r2SCAN + transition-state theory gives H interstitial in amorphous Ga-Zn-O (Ga:Zn = 2:1) (sample #5, 168 atoms) (remark: a learned potential made the glass; the activation energy is too high, to judge by measurements) an Ea from an Arrhenius fit of the defect diffusivity over 100–400 °C, charge state +1 of 1.14 eV and a lg(D0 / cm² s⁻¹), charge state +1, Arrhenius fit over 100–400 °C of -2.1. r2SCAN + transition-state theory gives V_O in a-InGaZnO4 (cooling rate 270 K/ps) (sample #5, 168 atoms) (remark: a learned potential made the glass; not checked against measurements; corrected for the glass's own relaxation; a lower path may be missing) an Ea from an Arrhenius fit of the defect diffusivity over 100–400 °C, charge state +2 of 0.90 eV and a lg(D0 / cm² s⁻¹), charge state +2, Arrhenius fit over 100–400 °C of -3.1. HISS + transition-state theory with r2SCAN prefactors predicts that oxygen vacancy in amorphous In–Ga–Zn–O (In:Ga:Zn = 3:2:1) (sample #3, 174 atoms) (remark: a learned potential made the glass; not checked against measurements; corrected for the glass's own relaxation) has an Ea from an Arrhenius fit of the defect diffusivity over 100–400 °C, charge state +2 of 1.30 eV and a lg(D0 / cm² s⁻¹), charge state +2, Arrhenius fit over 100–400 °C of -1.9. HSE06 + transition-state theory with r2SCAN prefactors gives interstitial H in amorphous In-Zn oxide (In:Zn = 1:3) (153-atom sample no. 7) (remark: a learned potential made the glass; the activation energy is too high, to judge by measurements) an Ea from an Arrhenius fit of the defect diffusivity over 100–400 °C, charge state +1 of 1.32 eV and a lg(D0 / cm² s⁻¹), charge state +1, Arrhenius fit over 100–400 °C of -0.3. HSE06 + transition-state theory with r2SCAN prefactors gives hydrogen interstitial defect in amorphous In-Ga-Zn oxide of metal composition In:Ga:Zn = 10:1:1 (sample #3, 177 atoms) (remark: a learned potential made the glass; the activation energy is too high, to judge by measurements) an Ea from an Arrhenius fit of the defect diffusivity over 100–400 °C, charge state +1 of 1.25 eV and a lg(D0 / cm² s⁻¹), charge state +1, Arrhenius fit over 100–400 °C of -1.1. HSE06 (relaxed in HSE06) + transition-state theory with r2SCAN prefactors gives interstitial H in amorphous In-Ga-Zn oxide (In:Ga:Zn = 2:1:1) (171-atom sample no. 7) (remark: a learned potential made the glass; the activation energy is too high, to judge by measurements) an Ea from an Arrhenius fit of the defect diffusivity over 100–400 °C, charge state +1 of 1.17 eV and a lg(D0 / cm² s⁻¹), charge state +1, Arrhenius fit over 100–400 °C of -0.9. HISS + transition-state theory with r2SCAN prefactors gives an O vacancy in amorphous In-Ga-Zn oxide (In:Ga:Zn = 2:1:3) (162-atom sample no. 5) (remark: a learned potential made the glass; not checked against measurements) an Ea from an Arrhenius fit of the defect diffusivity over 100–400 °C, charge state +2 of 1.45 eV and a lg(D0 / cm² s⁻¹), charge state +2, Arrhenius fit over 100–400 °C of -2.1. DD-PBE0 + transition-state theory with r2SCAN prefactors predicts that oxygen vacancy in amorphous In–Ga–Zn–O (In:Ga:Zn = 1:4:1) (sample #2, 174 atoms) (remark: a learned potential made the glass; not checked against measurements) has an Ea from an Arrhenius fit of the defect diffusivity over 100–400 °C, charge state +2 of 1.21 eV and a lg(D0 / cm² s⁻¹), charge state +2, Arrhenius fit over 100–400 °C of -2.1.